DFT results

HSE06 hybrid DFT predicts that Li₃MgRh₄Zn₄ in Cm (remark: doubtful: it includes the strain energy of another functional's geometry) has an enthalpy of mixing ΔH_mix from the Amm2 end members MgRhZn and LiRhZn of 16.37 meV per atom.